Calculated properties

Compound, Symmetry, Theory, Remark, Formation energy [eV/atom]
Ba3W2O9, R-3m, DFT-PBEsol, -, -2.76
PtPd₂In, "P4/mmm, #123", hybrid DFT (HSE06), doubtful: it includes the strain energy of another functional's geometry, -0.58
KMg2BO3Cl2, R32, SevenNet-l3i5+D3(BJ) (machine-learned potential), -, -2.43
Ba₂YO₃F, "P4/nmm, #129", r2SCAN+D3(BJ)-ATM, doubtful: it includes the strain energy of another functional's geometry, -3.52